[HSE] PdNi7GeSi7 (Pm), neutral Si vacancy (site 4 of 7), 32-atom cell: density of states within about 0.4 eV of the Fermi level = 0.222 states/eV per atom
[HISS] V2Ru3 (I4/mmm, no. 139), zirconium substitutional on vanadium (Zr(V)), site fraction 1/10: density of states within about 0.4 eV of the Fermi level = 0.387 states/eV per atom
[GGA-PBEsol] ordered Mg0.25Zn0.5Hg0.25Se0.5Te0.5 (Pm, no. 6): volume = 28 Å³ per atom
[r²SCAN] 4H-SiC (P6_3mc, no. 186), rhenium substitutional on silicon (Re(Si)) (site 1 of 2), site fraction 1/16: net spin moment of the cell = 1 μB
[r²SCAN] Nb2S (P4/nmm, no. 129), (100) face, film thickness 8.3 Å: mean distance to the nearest neighbour = 2.528 Å, distance between the film's outermost nuclei = 6.881 Å, shortest distance between two atoms = 2.421 Å
[r²SCAN+SOC] SrRuIrGa2 (I-4m2, no. 119), (100) face, film thickness 12.7 Å (remark: doubtful: it includes the strain energy of another functional's geometry): surface energy = 1.5 J/m²
[r²SCAN] Sr3Pt4Zn4 (I-42m, no. 121), neutral platinum vacancy (V(Pt)), 33-atom supercell: density of states within about 0.4 eV of the Fermi level = 0.341 states/eV per atom
[SG4] PtCu6 (R-3m, no. 166), neutral platinum antisite on the copper site (Pt(Cu)) (site 2 of 3), 28-atom supercell: density of states within about 0.4 eV of the Fermi level = 0.328 states/eV per atom
[optB88-vdW] Mg2Cd4SeTe5 (Pmm2, no. 25), gold substitutional on magnesium (Au(Mg)) (site 2 of 2), site fraction 1/4 (remark: doubtful: the cell isn't fully relaxed): substitution energy = 2.6 eV
[LDA] NiO2 (R-3m, no. 166): theoretical band gap = 0.9 eV
[N12] Ni2SnAs (Pmmn, no. 59), germanium substitutional on tin (Ge(Sn)), site fraction 1/8: density of states within about 0.4 eV of the Fermi level = 0.497 states/eV per atom
[HSE] CdGePAs (Cc, no. 9): theoretical widest gap near the Fermi level = 1.035 eV, theoretical gap between filled and empty levels = 1.035 eV